Calculated properties

compound, symmetry, system, theory, remark, result
In2Te, Cmcm, 2 GPa, SevenNet-l3i5 (machine-learned potential), -, average volume per atom 30 Å³ per atom
Al4Ti3, I4/mmm, -, LAK, doubtful: it includes the strain energy of another functional's geometry, formation energy -0.2 eV/atom
Zn4Mg2Se5Te, Cm, +2% (100) biaxial strain, M11, -, computed minimum direct band gap 6.829 eV
SnMoSSe3, Cm, -, HSE06, doubtful: it includes the strain energy of another functional's geometry, formation energy -0.3 eV/atom
CoTiCl6, R-3, -, SevenNet-l3i5 (machine-learned potential), -, single-crystal elastic constant C44 31.26 GPa; ν (Hill average) 0.056; isotropic aggregate VP 4.079 km/s; vt (polycrystal) 2.797 km/s; θD from the mean sound velocity 320.5 K
BaSiOSe2, P2_12_12_1, -, SevenNet-0 (machine-learned potential), -, average volume per atom 27 Å³ per atom
Co5Ir2Ru3, P3m1, -, r²SCAN, -, magnetization M 1.0 μB per atom
Zn3PbSe3Te, Pmm2, -, HSE06, -, formation energy -0.6 eV/atom
Cu7Pd3, C2/m, +1.2% [001] uniaxial strain, MEAM (force field), -, strain energy 0.721 meV atom⁻¹; axial stress under uniaxial loading (tensile positive) 1.551 GPa
Al4Ni2PtIr, I4mm, -, LDA, -, formation energy -0.8 eV/atom
Ag2ZnSiS4, Pc, +3% uniaxial strain along [010], HSE06, -, average volume per atom 21 Å³ per atom
Pd3AgNb6, Amm2, -, PET-OMat-S (machine-learned potential), -, G_VRH 48.06 GPa; Young's modulus (Voigt–Reuss–Hill average) 131.2 GPa; ν (Hill average) 0.364; isotropic aggregate VP 4.890 km/s; vt (polycrystal) 2.258 km/s; θD from the mean sound velocity 292.6 K